First-principles data

Crystal, Space group, System, Functional, Shortest distance between the two S atoms [Å]
Pt₅Se₇STe₂, P1̄, near configuration, r²SCAN+D3(BJ), 3.153
In₆Se₇S, C2/m, near configuration, r²SCAN+D3(BJ), 4.006